Crystal & Symmetry & Case & Theory & Remark & Result & observed \\
\hline
Y$_{2}$GaSnGe & Cm, #8 & - & HSEsol & - & calculated electronic band gap 0.0 eV & - \\
Ca3Pd2Au7 & C2/m & (100) surface, 4.5 Å film & PBEsol & - & WF 4.0 eV & - \\
Sc$_{2}$IrPd$_{3}$Si$_{4}$ & P$\bar{4}$m2, #115 & - & HSE06 & - & DOS within ~0.4 eV of E$_{F}$ 0.318 states/eV per atom & - \\
BaSr$_{5}$In$_{2}$Ga$_{2}$Sn$_{4}$ & C2, #5 & - & MACE-MPA-0 (machine-learned potential) & - & ΔH$_{f}$ -0.6 eV per atom & - \\
Cu$_{2}$HfSe$_{2}$Te & C2/m, #12 & (1 1 0) surface plane, 3.8 Å film & HSE06 & - & EA 4.2 eV & - \\
ScIrBi & F$\bar{4}$3m, #216 & - & PET-OMAD-S (machine-learned potential) & without LO-TO splitting & maximum zone-center phonon frequency (no LO-TO splitting) 201 cm⁻¹ & - \\
NiCu2Sn4 & R-3m & (0001) surface, 8.8 Å film & LDA & - & calculated electronic band gap 0.0 eV & - \\
tantalum dioxide & I4$_{1}$/a, #88 & - & r²SCAN & - & unit cell dimension a 9.695 Å; c 5.951 Å; density ρ 10.11 g/cm3; mean NN distance 1.970 Å; shortest interatomic distance d$_{min}$ 1.948 Å & TaO2 (tetragonal, P42/mnm): density 10 g/cm³ (298 K) \\